Compound, Space group, Functional, Result
LiBaSbSe3, "Pbam, #55", r²SCAN with spin–orbit coupling, valence spin splitting 0.00 meV; valence spin splitting coefficient α 0.00 eV Å; conduction spin splitting 0.00 meV; conduction spin splitting coefficient α 0.00 eV Å
Rb3TeO3F3, R3, r²SCAN with spin–orbit coupling, valence spin splitting 0.00 meV; conduction spin splitting 0.00 meV
K2TiOS2, "C2/c, #15", r²SCAN with spin–orbit coupling, valence spin splitting 0.00 meV; valence spin splitting coefficient α 0.00 eV Å; conduction spin splitting 0.00 meV; conduction spin splitting coefficient α 0.00 eV Å
C16H17F3N2O2, "P-1, #2", r²SCAN with spin–orbit coupling, valence spin splitting 0.00 meV; valence spin splitting coefficient α 0.00 eV Å; conduction spin splitting 0.00 meV; conduction spin splitting coefficient α 0.00 eV Å
BaCuO2Cl, "Cmcm, #63", r²SCAN with spin–orbit coupling, valence spin splitting 0.00 meV; valence spin splitting coefficient α 0.00 eV Å; conduction spin splitting 0.00 meV; conduction spin splitting coefficient α 0.00 eV Å
Y2SnSe4, Cmcm, r²SCAN with spin–orbit coupling, valence spin splitting 0.00 meV; valence spin splitting coefficient α 0.00 eV Å; conduction spin splitting 0.00 meV; conduction spin splitting coefficient α 0.00 eV Å
Ta4Ir5Sb5, "I-4, #82", r²SCAN with spin–orbit coupling, valence spin splitting 30 meV; valence spin splitting coefficient α 0.26 eV Å; conduction spin splitting 9 meV; conduction spin splitting coefficient α 0.17 eV Å
Cu2ZrSe2S, C2/m, r²SCAN with spin–orbit coupling, valence spin splitting 0.00 meV; valence spin splitting coefficient α 0.00 eV Å; conduction spin splitting 0.00 meV; conduction spin splitting coefficient α 0.00 eV Å
SeF, "P1, #1", r²SCAN with spin–orbit coupling, valence spin splitting 180 meV; conduction spin splitting 9 meV; conduction spin splitting coefficient α 0.22 eV Å
Na2Ca3Cl8, C2/m, r²SCAN with spin–orbit coupling, valence spin splitting 0.00 meV; valence spin splitting coefficient α 0.00 eV Å; conduction spin splitting 0.00 meV; conduction spin splitting coefficient α 0.00 eV Å
Ba3YB9O18, "P6_3/m, #176", r²SCAN with spin–orbit coupling, valence spin splitting 0.00 meV; valence spin splitting coefficient α 0.00 eV Å; conduction spin splitting 0.00 meV; conduction spin splitting coefficient α 0.00 eV Å
LiSrYS3, "C2/m, #12", r²SCAN with spin–orbit coupling, valence spin splitting 0.00 meV; valence spin splitting coefficient α 0.00 eV Å; conduction spin splitting 0.00 meV; conduction spin splitting coefficient α 0.00 eV Å